formula & system & method & remark & result \\
\hline
gas-phase reaction Zn(dmap)2 → Zn(dmap) + dmap & dmap: 1-dimethylamino-2-propoxo & PBE0-D3(BJ) & not checked against measurements & bond dissociation energy at 298 K (as an enthalpy) 387.5 kJ mol⁻¹; reaction entropy at 298 K and 1 bar 225 J/(mol K) \\
Ti-doped polar orthorhombic ZrO2 (Pca2₁) with Ti on 6.25% of cation sites & biaxially strained (0%) (001) film, single Zr30Ti2O64 SQS, coherent polarization reversal, O-crossing path through Pbcm (cation planes traversed) & r2SCAN+rVV10 & not checked against measurements & ferroelectric switching barrier 120.7 meV per formula unit; energy difference between the reversed and initial states at fixed dopant positions 0.1 meV per formula unit; spontaneous polarization P_s (half the switched charge along c) 68.5 μC cm⁻² \\